DFT results

Task: estimate the PET-MAD-S 1.6 (machine-learned potential) result for Cd2ZnS2Se in #156 (at 3 gigapascals).
Answer: min. optical phonon freq. at Γ (imag. as negative) 28.07 cm-1